{"compound": "orthorhombic Ag2S", "space_group": "Cmcm", "method": "r²SCAN + SOC", "Seebeck coefficient α at 900 K without doping [uV/K]": -332}
{"compound": "orthorhombic K2CdSn", "space_group": "Cmcm", "method": "DFT-r2SCAN", "remark": "without LO-TO splitting", "ω_max(Γ) [cm^-1]": 189}